DFT results

r2SCAN meta-GGA run on orthorhombic La₆NiZn₅ (space group Immm) finished: Drude plasma frequency = 3.12 eV, √⟨v_F²⟩ = 3.91 ×10⁵ m/s, resistivity–mean free path product (ρλ) = 22.4 ×10⁻¹⁶ Ω m², smallest principal plasma frequency = 3.04 eV, maximum plasma frequency = 3.23 eV, product of resistivity and electron mean free path along the most favourable axis = 20.1 ×10⁻¹⁶ Ω m²
r2SCAN+rVV10 run on rhombohedral K₃NpPm₃S₈ (space group R3̄m) finished: ab-plane effective electron mass = 2.8 m0
r2SCAN+rVV10 run on monoclinic Rb₂S₇Sb₄ (space group P2₁/c) finished: calculated rate of change of the minimum vertical gap with the natural logarithm of volume = -0.39 eV, bulk modulus under hydrostatic loading = 21.1 GPa
r2SCAN meta-GGA run on NiPdAl2 (space group P4/mmm) finished: Drude plasma frequency = 7.35 eV, √⟨v_F²⟩ = 8.92 ×10⁵ m/s, resistivity–mean free path product (ρλ) = 8.27 ×10⁻¹⁶ Ω m², smallest principal plasma frequency = 7.15 eV, maximum plasma frequency = 7.45 eV, product of resistivity and electron mean free path along the most favourable axis = 8.09 ×10⁻¹⁶ Ω m²
r2SCAN meta-GGA run on LiFe6Ge5 (space group R-3m) finished: average Bader volume per Li atom = 3.5 Å3, average Bader volume per Fe atom = 11.7 Å3, average Bader volume per Ge atom = 17.5 Å3
r2SCAN meta-GGA run on orthorhombic Co₃Ge₈La₄ (space group Pmm2) finished: N_5d(EF) of La in states/(eV·La atom) = 0.46, N_4f(EF) of La in states/(eV·La atom) = 0.073, N_3d(EF) of Co in states/(eV·Co atom) = 0.95, N_4s(EF) of Ge in states/(eV·Ge atom) = 0.026, N_4p(EF) of Ge in states/(eV·Ge atom) = 0.24
r2SCAN+U run on monoclinic As₄Ca₃Cr₃O₁₆ (space group P2₁/c) finished: 2p-projected electron count per O site in the occupied bands = 5.1, mean energy of the filled oxygen 2p states measured from the valence band edge = -4.77 eV
r2SCAN meta-GGA run on Ca3Ag2In (space group P4/mmm) finished: volume-normalised absorption cross-section of a small spherical particle in water over 400–700 nm = 36 μm²/μm³, volume-normalised absorption cross-section of a small spherical particle in water over 700–1350 nm = 5.4 μm²/μm³
r2SCAN meta-GGA run on orthorhombic CaMgOS (space group Pca2₁) finished: ΔE(VB1–VB2) = 0.00 eV
r2SCAN meta-GGA run on hexagonal Gd₅Sn₃ (space group P6₃/mcm) finished: magnetic polarization J = 1.87 T, electron spin polarisation at εF = 82 %
r2SCAN meta-GGA run on Sr2Ru2Ge2C (space group C2/m) finished: electric field gradient Vzz at Sr = -1.37 ×10²¹ V/m², (Vxx − Vyy)/Vzz at the Sr site = 0.76, abs(CQ) for Sr = 10.1 MHz, highest nuclear quadrupole resonance frequency of strontium = 1.61 MHz, electric field gradient Vzz at Ru = 2.24 ×10²¹ V/m², (Vxx − Vyy)/Vzz at the Ru site = 0.86
r2SCAN+rVV10 run on monoclinic C₁₄H₂₀O₂ (space group P2₁/c) finished: V/N = 8.7 Å³ per atom